DFT results

Crystal; Symmetry; Case; Method; Atomic volume [Å³ per atom]
WMoSe2S2; P1; -; r²SCAN+D3(BJ); 19
trigonal Sn7Ge4Si; P3m1, trigonal; +2.4% biaxial strain in the (0001) plane; GFN1-xTB (tight binding); 30
Ag2ZnSiS4; I-4; -; r²SCAN+D3(BJ)-ATM; 21
tetragonal CdLaMg4; P4/mmm, tetragonal; -; HSE06; 25
tetragonal CoRu2W; P4/mmm, tetragonal; -; r2SCAN; 13
pirquitasite (SnZnAg2S4); I-4, tetragonal; -; HSE06; 23
orthorhombic AlGaScN3; Imm2, orthorhombic; +0.75% uniaxial strain along [010]; r2SCAN; 10
AuIn; I41/amd; -; r2SCAN; 20